(112̄2) AlB2-type manganese diboride surface by r2SCAN meta-GGA => surface energy γ 1.90 J/m²
LiBiSe₂ (R3̄m, rhombohedral) by r2SCAN+rVV10 => volume per atom 23.9 A^3/atom
Pd4Se (P-421c) by HSE06 hybrid DFT => volume per atom 15.7 A^3/atom
Zr₅CN₄ (C2/m, monoclinic) by r2SCAN meta-GGA => G 165 GPa, elastic modulus (E) 407 GPa
CsZr₂N₃ (I4/mmm, tetragonal) by HSE06 hybrid DFT => magnetic moment per atom 0.00 μ_B/atom
CsBaHfTaO₆ (Cmcm, orthorhombic) by r2SCAN meta-GGA => magnetic moment per atom 0.00 μ_B/atom
Li₁₂Hg₅CdSi₆O₂₄ (Pm, monoclinic) by r2SCAN meta-GGA => incompressibility 89 GPa
Ta8Ni3Al13 (R-3m) by r2SCAN meta-GGA => ρ_calc 9.22 g/cc, signed distance to the hull of all other phases (positive above) -10 meV/atom, cohesive energy Ec 5.68 eV/atom, density of states at the Fermi level 0.26 per eV per atom
BeAl₂SeS₃ (Pnma, orthorhombic) by HSE06+D3 => calculated E_gap 3.18 eV
Hf₆TiN₈ (P1̄, triclinic) by r2SCAN meta-GGA => volume per atom 11.9 A^3/atom
ordered Mg₀.₂₅Cd₀.₇₅O (R3̄m, rhombohedral) by r2SCAN meta-GGA => incompressibility 151 GPa
Cs₃W₂Si₂N₈ (Pmm2, orthorhombic) by r2SCAN meta-GGA => ρ_calc 5.38 g/cc, signed distance to the hull of all other phases (positive above) 196 meV/atom, cohesive energy Ec 5.05 eV/atom